DFT results

Task: estimate the r2SCAN+rVV10 result for Al1 Ga5 N5 P1 (space group Cm) (uniaxial strain ∥ [010]: +1%, transverse dimensions constant).
Answer: computed smallest direct gap 0.307 eV

Task: estimate the DFT (PBEsol) result for Li2 Nb2 O3 Se3 (space group R3).
Answer: density 5.052 g/cm³, mean distance to the nearest neighbour 2.172 Å, lattice constant a 5.787 Å, lattice constant c 16.48 Å and mean distance from the Se site to its 4 nearest neighbours 2.603 Å

Q: What does bond-order (force field) give for Cd5 Se2 Te3 (space group I-4m2) (shear strain of +1.2% between the [110] and [001] directions)?
A: The energy relative to the unstrained cell is 0.328 meV/atom and the shear stress is 0.276 GPa.

Task: estimate the r2SCAN meta-GGA result for Al2PAs (space group P-4m2).
Answer: volume 21.7 Å³ per atom